{"formula": "rhombohedral SnPb₄Ge₅", "sg": "#160", "xc": "r²SCAN", "remark": "without LO-TO splitting", "ω_max(Γ) [cm⁻¹]": 213}